{"compound": "CoSi", "space_group": "P213", "system": "interstitial Si, in an open site, not as a dumbbell, lowest such form found", "method": "RPBE + dilute-defect thermodynamics", "remark": "not checked against measurements", "effective defect formation energy E_f,eff from the local Arrhenius slope of concentration at 300 °C, stoichiometric compound [eV]": 6.34, "effective formation energy at 300 °C with 0.2 at.% excess Co [eV]": 6.91, "effective formation energy at 300 °C with 0.2 at.% excess Si [eV]": 5.20}